First-principles data

r2SCAN+rVV10 gives monoclinic C₁₈H₁₆N₆ (P2₁/c) a number of 2p electrons per carbon atom in filled states of 2.8, a C 2p-band center vs. VBM (occupied states) of -5.41 eV, a number of 1s electrons per hydrogen atom in filled states of 0.7, a H 1s-band center vs. VBM (occupied states) of -6.32 eV, a number of 2p electrons per nitrogen atom in filled states of 3.5 and a N 2p-band center vs. VBM (occupied states) of -4.37 eV.
r²SCAN gives orthorhombic KTaV₂O₈ (Pnma) a B/G of 1.48, a speed of longitudinal sound waves of 3.54 km/s, a vt of 2.11 km/s, a mean sound velocity vm of 2.34 km/s, a characteristic Debye temperature Θ of 281 K and a minimum lattice thermal conductivity of 0.71 W m⁻¹ K⁻¹.
r2SCAN+rVV10 predicts that C12H10CoN8 (P-1) has an elastic stiffness constant C44 of 11.2 GPa, an elastic stiffness constant C55 of 4.3 GPa, an elastic stiffness constant C66 of 9.2 GPa, an elastic stiffness constant C14 of -3.8 GPa, an elastic stiffness constant C15 of -1.4 GPa and an elastic stiffness constant C16 of 4.7 GPa.
r²SCAN gives monoclinic Fe₅Rh₂Pt₅ (C2/m) a closest Fe–Rh contact distance of 2.58 angstrom and a closest Fe–Pt contact distance of 2.60 angstrom.